* clean Al(111) + 4.8 H/nm², recoil ejection of AlH from the surface, kick along the outward normal to the group AlH as a whole, which has 3 Al-Al and 2 Al-H bonds to the surface and whose Al lies 1.49 Å below the highest atom, 0.83 nm² cell at 0 K, one trajectory after a recoil of 1.689 eV, the departing fragment being the kicked atoms with any ligands that hung on them, less any that have broken away: r2SCAN molecular dynamics peak restoring force F_max on the ejecting fragment 1.69 eV/Å, rise of the departing fragment at the greatest force 0.73 angstrom
* amorphous InGaZnO₄ slab, bare before O was replaced by 2 F at 3.4 per nm², recoil ejection of ZnF from the surface, kick along the outward normal to the group ZnF as a whole with ligands that it shared with its neighbours, which has 2 Zn-O, 2 Zn-F and 1 F-Ga bonds to the surface and whose Zn lies 1.20 Å below the highest atom, 1.16 nm² cell at 0 K, one trajectory after a recoil of 7.585 eV, the departing fragment being the kicked atoms with any ligands that hung on them, less any that have broken away: r2SCAN molecular dynamics (remark: may be off, as the trajectory didn't conserve energy well; a learned potential made the glass) peak restoring force F_max on the ejecting fragment 4.03 eV/Å, rise of the departing fragment at the greatest force 0.56 angstrom